CH<sub>3</sub>CH<sub>2</sub>C* dissociation into CH<sub>3</sub>CHC* + H* on ScSi(010) (Sc/Si termination, c < a < b setting); harmonic transition-state theory on RPBE//rev-vdW-DF2 (remark: the program warned about an electronic state); log10 of the forward rate constant in s⁻¹ at 200 °C: 6.0; log10 of the forward rate constant in s⁻¹ at 300 °C: 7.3; log10 of the forward rate constant in s⁻¹ at 400 °C: 8.2
gas-phase reaction Al(OtBu)3 + H2S → Al(OtBu)2(SH) + tBuOH; ωB97M(2)//PBE0-D3(BJ) (remark: not checked against measurements); enthalpy of reaction at 298 K: 28.2 kJ mol⁻¹